{"compound": "La2CrSbO7", "space_group": "Imma, orthorhombic", "method": "r²SCAN+SOC", "MAE density [MJ/m³]": 0.047, "magnetocrystalline energy [meV per magnetic atom]": 0.043}
{"compound": "Ni2Pt8Cu", "space_group": "C2/m, monoclinic", "method": "r²SCAN+SOC", "MAE density [MJ/m³]": 1.84, "magnetocrystalline energy [meV per magnetic atom]": 0.90, "magnetocrystalline anisotropy field μ₀H_A [T]": 17, "magnetic hardness parameter κ": 5.48, "theoretical limit of the magnetic energy product (BH)_max [kJ/m³]": 15}